Crystal	Space group	Functional	Calculated VBM–CBM gap [eV]
La3SbO	Pm-3m	HSE06	0.00